We ran HSE06 on In-site Ti near the a-HfO₂/a-In₃GaZn₂O₈ interface (0.9 Å from interface 2 in a-In₃GaZn₂O₈, coordinated by 6 O) (remark: one site in one model; this method missed its lab check) and found that its isotropic Ti-47 hyperfine coupling of the atom with the most spin (charge state 0) is 20.6 MHz.